First-principles data

AuCuNiZn [#216] by r2SCAN → bare conduction-electron plasma energy Ep 7.28 eV, plasmonic FOM (−Re ε/Im ε) at 633 nm 0.22, solar absorptance of an opaque sample 31 %, visible transmittance T_vis at a film thickness of 10 nm 25 %, mean interband ε″ (800–2500 nm) 11
AlCaZn [#44] by r2SCAN → bare conduction-electron plasma energy Ep 3.98 eV, minimum Drude plasma frequency over polarization directions 3.69 eV, lowest plasmon excitation energy 12.47 eV, plasmonic FOM (−Re ε/Im ε) at 633 nm 0.30, solar absorptance of an opaque sample 40 %, visible transmittance T_vis at a film thickness of 10 nm 22 %
Mn2NNiPt [#123] by r2SCAN → bare conduction-electron plasma energy Ep 4.03 eV, minimum Drude plasma frequency over polarization directions 3.33 eV, lowest plasmon excitation energy 9.45 eV, solar absorptance of an opaque sample 45 %, visible transmittance T_vis at a film thickness of 10 nm 22 %, energy width ΔE of the hyperbolic window 0.00 eV
Ba6Sr2RhPt [Fm-3m] by r2SCAN → bare conduction-electron plasma energy Ep 2.45 eV, lowest plasmon excitation energy 5.32 eV, plasmonic FOM (−Re ε/Im ε) at 633 nm 0.26, solar absorptance of an opaque sample 48 %, visible transmittance T_vis at a film thickness of 10 nm 45 %, mean interband ε″ (800–2500 nm) 21
Au3Cu2Pd3 [#71] by r2SCAN → bare conduction-electron plasma energy Ep 5.55 eV, minimum Drude plasma frequency over polarization directions 4.96 eV, plasmonic FOM (−Re ε/Im ε) at 633 nm 0.49, solar absorptance of an opaque sample 34 %, visible transmittance T_vis at a film thickness of 10 nm 29 %, energy width ΔE of the hyperbolic window 0.00 eV
VRuRh4 [Cmmm] by r2SCAN → bare conduction-electron plasma energy Ep 5.95 eV, minimum Drude plasma frequency over polarization directions 5.31 eV, lowest plasmon excitation energy 9.50 eV, plasmonic FOM (−Re ε/Im ε) at 633 nm 0.64, solar absorptance of an opaque sample 22 %, visible transmittance T_vis at a film thickness of 10 nm 8 %
Pt2AuB [R-3m] by r2SCAN → bare conduction-electron plasma energy Ep 4.47 eV, minimum Drude plasma frequency over polarization directions 3.28 eV, lowest plasmon excitation energy 20.76 eV, plasmonic FOM (−Re ε/Im ε) at 633 nm 0.10, solar absorptance of an opaque sample 43 %, visible transmittance T_vis at a film thickness of 10 nm 25 %
MgPt4Sb3Sr2 [#115] by r2SCAN → bare conduction-electron plasma energy Ep 4.29 eV, minimum Drude plasma frequency over polarization directions 4.04 eV, lowest plasmon excitation energy 13.44 eV, plasmonic FOM (−Re ε/Im ε) at 633 nm 0.19, solar absorptance of an opaque sample 45 %, visible transmittance T_vis at a film thickness of 10 nm 39 %
FePt4 [#87] by r2SCAN → bare conduction-electron plasma energy Ep 4.58 eV, minimum Drude plasma frequency over polarization directions 4.49 eV, plasmonic FOM (−Re ε/Im ε) at 633 nm 0.44, solar absorptance of an opaque sample 30 %, visible transmittance T_vis at a film thickness of 10 nm 14 %, energy width ΔE of the hyperbolic window 0.00 eV
CaCuGe3 [#10] by r2SCAN → bare conduction-electron plasma energy Ep 3.93 eV, minimum Drude plasma frequency over polarization directions 2.19 eV, lowest plasmon excitation energy 15.11 eV, solar absorptance of an opaque sample 43 %, visible transmittance T_vis at a film thickness of 10 nm 23 %, energy width ΔE of the hyperbolic window 0.00 eV
CoGd3Ni [#12] by r2SCAN → bare conduction-electron plasma energy Ep 2.54 eV, minimum Drude plasma frequency over polarization directions 2.09 eV, lowest plasmon excitation energy 12.74 eV, plasmonic FOM (−Re ε/Im ε) at 633 nm 0.06, solar absorptance of an opaque sample 44 %, visible transmittance T_vis at a film thickness of 10 nm 26 %
Rh2Th [#194] by r2SCAN → bare conduction-electron plasma energy Ep 2.48 eV, minimum Drude plasma frequency over polarization directions 1.92 eV, lowest plasmon excitation energy 12.99 eV, solar absorptance of an opaque sample 46 %, visible transmittance T_vis at a film thickness of 10 nm 16 %, energy width ΔE of the hyperbolic window 0.00 eV